compound	symmetry	theory	remark	polycrystalline shear wave velocity [km s⁻¹]	Debye temperature (elastic) [K]
AlGa2PAs2	I-4m2	DFT-LDA	-	3.258	387.9
Be3MgCd2Se6	C2	PET-MAD-S 1.6 (machine-learned potential)	-	2.457	291.0
ordered Mg0.25Zn0.75Se	Pmm2	GGA-PBEsol	-	2.235	261.1
Pt4P3N5	R3	GGA-PBEsol	-	3.380	495.3
Ba2YLuO5	P1	GGA-PBEsol	-	2.617	333.5
Sn3Ge3S3Te2Se	Cm	GGA-PBEsol	-	2.184	248.8
Ba2TlInSb2	Cm	PET-OMat-S+D3(BJ) (machine-learned potential)	-	1.589	157.2
InGa4P3As2	I-4m2	GGA-PBEsol	-	2.998	353.6
Mn3Ni2	P4/mmm	GGA-PBEsol	doubtful	2.749	406.2
In2STeSe	Cc	PET-OMAD-S+D3(BJ) (machine-learned potential)	-	1.774	194.0
VMo3	Fm-3m	PET-OMAD-S (machine-learned potential)	-	2.938	401.2
PbSiGe4	Cc	PET-OMat-S (machine-learned potential)	-	2.441	272.2
Al3P2N	I-4m2	GGA-PBEsol	-	4.518	590.0
Rh4IrPtCu6	Cm	GGA-PBEsol	-	2.564	366.8
FrAlS2	C2/c	GGA-PBEsol	-	1.404	148.2
Y2RuSi	Amm2	HSE06 hybrid DFT	-	2.454	293.6
Mg3Hf2ZrNi6	Immm	PET-OMat-S (machine-learned potential)	-	2.511	339.5
Hf4VRu	P4/mmm	GGA-PBEsol	not the ground state	1.872	237.2
WMoRhAg	Pmmm	HSE06 hybrid DFT	-	2.579	349.0
SrGeF	R-3m	GGA-PBEsol	-	2.742	331.4
ordered CdAs0.25P1.75	P2	PET-OMAD-S (machine-learned potential)	-	2.390	282.2
Ni3PdIn8	Pm-3m	GGA-PBEsol	-	2.141	264.1
AgAuNi10	C2/m	r2SCAN meta-GGA	doubtful	2.710	397.6
BeZn3SeTe3	Amm2	GGA-PBEsol	-	2.266	257.3